Within rVV10, a neutral sulfur vacancy (site 10 of 10) in HfSn2Pt2S10 (space group P3m1) (45-atom host supercell) (remark: doubtful) is found to have a calculated width of the largest electronic gap close to EF of 0.222 eV.